r²SCAN gives Nb2W3Mo4 (#164) an unscreened free-carrier plasma energy ħω_p of 6.38 eV, a minimum unscreened plasma energy over polarizations of 6.30 eV, a ħω of the lowest plasmon of 10.88 eV, a plasmonic quality factor −ε1/ε2 at 633 nm of 0.08, a solar energy absorption of an opaque layer of 35 % and a fraction of daylight transmitted by a 10-nm-thick film of 17 %.

r²SCAN predicts that ordered Ga0.25Al0.75P (#215) has a pressure derivative of the band gap of -15.6 meV/GPa, a calculated derivative of the band gap with respect to ln V of 1.40 eV, a calculated dE_g^dir/d ln V of 1.76 eV and a bulk modulus −V(∂P/∂V) of 89.7 GPa.

r²SCAN predicts that CrIr2Zn2 (#139) has a ΔEf of -0.24 eV/atom.

r²SCAN predicts that Zr7Co2Pt2 (#44) has an interband contribution to ε2 at 3 eV of 16 and an interband contribution to ε2 at 5 eV of 11.

r2SCAN+rVV10 gives Rb2ScNpSe4 (#10) an effective mass of holes in the b direction of 0.26 m_0.

r2SCAN + SOC predicts that S2O5F2 (#114) has a VB spin splitting of 0.00 meV and a CB spin splitting of 0.00 meV.

r²SCAN predicts that CaRhP (I41md) has a cell volume per atom of 19.0 Å³ per atom.

r2SCAN+U gives Cs3K2NpF9 (#164) a mean Bader atomic volume of cesium of 38.4 Å^3, a mean Bader atomic volume of potassium of 18.4 Å^3, a mean Bader atomic volume of neptunium of 16.7 Å^3 and a mean Bader atomic volume of fluorine of 18.5 Å^3.